Compound; Case; Functional; Remark; ΔBE(Zn 2p) relative to the Zn mean in the defect-free film [eV]
InGaZnO₄ with an amorphous structure; "Zn atom (neighbours O at 2.08, 2.13, 2.15 and 2.15 Å; H at 1.58 Å; nearest metal Zn at 2.73 Å; 1.58 Å from the defect) at an O vacancy holding one H (charge -1; as H on metal; the missing O was bonded to 1 In and 3 Zn; nearest metals In at 1.4 Å, Zn at 2.2 Å, Zn at 2.4 Å, Zn at 3.0 Å and In at 3.2 Å)"; HSE06 ΔSCF on r2SCAN geometries; "not checked against measurements; a learned potential made the glass; metals trap two of the electrons, and in HSE06 such forms are almost never as stable as charge +1; includes a lasting rearrangement of the glass; without the cell's charged background, about 0.2 eV higher per unit of positive charge"; 0.12